First-principles data

| Compound | Space group | System | Theory | Remark | Result |
|---|---|---|---|---|---|
| tetragonal ZrNbCN | P4mm, #99 | uniaxial [001] strain of +1.5% | revPBE | - | theoretical band gap 0.0 eV |
| hexagonal GaAlCO | P63mc, #186 | - | MACE-MPA-0 (machine-learned potential) | - | volume 11 Å³/atom |
| tetragonal Pb2TiZrO6 | P4/mmm, #123 | - | DFT-PBEsol | - | density 8.176 g/cm³; mean distance to the nearest neighbour 2.140 Å; lattice constant a 4.055 Å; lattice constant c 8.024 Å; mean distance from the Zr site to its 6 nearest neighbours 2.054 Å |
| orthorhombic GeAs2S2Te2 | Imm2, #44 | - | r2SCAN+rVV10 | - | theoretical band gap 0.0 eV |
| monoclinic HfTiNb2Si4 | Pm, #6 | - | DFT (LDA) | - | density of states within about 0.2 eV of the Fermi level 0.500 states/eV per atom |
| orthorhombic ordered CsCl0.25Br0.75 | Cmmm, #65 | -0.5% biaxial strain parallel to (001) | DFT-PBE | - | theoretical band gap 4.4 eV |
| tetragonal Ga4Al3As6P | I-4m2, #119 | - | PBE+D3 | - | formation energy -0.4 eV/atom |
| orthorhombic ordered PdGe0.5Si0.5 | Pmc21, #26 | - | PBE+SOC | - | density of states within about 0.2 eV of the Fermi level 0.280 states/eV per atom |
| tetragonal ZrTi3NbN5 | I4mm, #107 | +3% biaxial strain parallel to (001) | DFT-r2SCAN | - | theoretical band gap 0.0 eV |
| trigonal MgGeNP | P3m1, #156 | - | MACE-MPA-0 (machine-learned potential) | - | bulk modulus 101 GPa |
| orthorhombic AgBiF4 | Cmmm, #65 | - | DFT-r2SCAN | doubtful | hole mass (harmonic mean over directions) 4.158 m_e |
| trigonal Ru4Ir3 | P3m1, #156 | - | DFT-PBE | - | density of states within about 0.4 eV of the Fermi level 0.878 states/eV per atom |
| Mn3Ni3AsP2 | P-6 | - | DFT-PBEsol | - | lattice constant a 5.884 Å; lattice constant c 3.427 Å; density 7.722 g/cm³; mean distance to the nearest neighbour 2.268 Å; shortest distance from As to its first shell of neighbours 2.263 Å; longest distance from As to its first shell of neighbours 2.263 Å |
| hexagonal ZrMoCS | P-6m2, #187 | P-6m2 ordered phase, 100% dissimilar pairs | DFT-PBEsol | - | density of states within about 0.4 eV of the Fermi level 0.493 states/eV per atom |
| trigonal In2Ga3AlP6 | P3m1, #156 | - | SevenNet-l3i5 (machine-learned potential) | - | elastic constant C44 31.51 GPa; Poisson's ratio (Hill average) 0.262; Vickers hardness (empirical estimate) 5.387 GPa; longitudinal speed of sound in a polycrystal 5.260 km/s; transverse speed of sound in a polycrystal 2.989 km/s; elastic Debye temperature 350.0 K |
| rhombohedral InScZnO4 | R3m, #160 | uniaxial [1-100] strain of +1.5% | DFT-PBEsol | - | lattice constant a 3.431 Å; lattice constant c 26.35 Å; density 5.423 g/cm³; mean distance to the nearest neighbour 2.030 Å; shortest distance from Zn to its first shell of neighbours 1.970 Å; longest distance from Zn to its first shell of neighbours 2.043 Å |